Computed values

tetragonal TlInSe2 (I4/mcm), (101) surface, 10.4 Å film; r²SCAN; IP: 5.0 eV